{"formula": "monoclinic ordered Ge₀.₅Si₀.₅O₂", "sg": "P2₁", "xc": "PBEsol", "computed VBM–CBM gap [eV]": 3.95}